rhombohedral ordered Cs1.5Li1.5Sb [R-3m]
functional: r²SCAN
lowest zone-center optical phonon frequency (negative if imaginary): 31.02 cm^-1

cubic VCo3S4 [P-43m]
functional: GGA-PBEsol
lowest zone-center optical phonon frequency (negative if imaginary): 116.8 cm^-1

NbIrCoAl [F-43m]
functional: HSE
lowest zone-center optical phonon frequency (negative if imaginary): 176.9 cm^-1

tetragonal MoAs [P4/nmm], fixed MoSi cell
functional: HSE
lowest zone-center optical phonon frequency (negative if imaginary): 170.6 cm^-1

orthorhombic RuAu5 [Cmmm]
functional: PET-OMat-S (machine-learned potential)
lowest zone-center optical phonon frequency (negative if imaginary): 67.55 cm^-1

AgGaS2 [R-3m]
functional: GGA-PBEsol
lowest zone-center optical phonon frequency (negative if imaginary): 55.17 cm^-1

PbGe9 [I-4m2]
functional: MACE-MPA-0 (machine-learned potential)
lowest zone-center optical phonon frequency (negative if imaginary): 41.52 cm^-1

monoclinic CoAuBi3 [P21/m]
functional: GGA-PBEsol
lowest zone-center optical phonon frequency (negative if imaginary): 32.71 cm^-1